According to LAK + Boltzmann transport with a constant mean free path, Pd5AgP [P4/mmm] (r2SCAN structure) (remark: the same calculation in r2SCAN missed its lab check) has a Hall carrier density at 295 K from the absolute value of the average Hall coefficient of 3.72 ×10²² cm⁻³ and a carrier Hall mobility normalised to a mean free path of 1 nm at 295 K of 1.23 cm²/(V s). According to LDA on r2SCAN+rVV10 geometries, a shorted capacitor of polar (Pca21) Hf0.5Zr0.5O2 (001) between W(110) electrodes (8 cation planes thick, ordered alloy, bcc W strained to fit the film, abrupt single-domain model, polarization counted from cubic fluorite, with Y in place of all the outermost cations and 1/2 O removed for each outermost cation at its top interface, polarized toward the top interface) (remark: the same calculation in HSE06 missed its lab check) has an n-type SBH (polarization away from the interface) of 1.14 eV, a φBn at the interface where P points from the film into the electrode of 0.77 eV, a hole SBH at the interface on the tail side of the polarization vector of 2.83 eV and a hole injection barrier at the electrode to which the polarization points of 3.20 eV.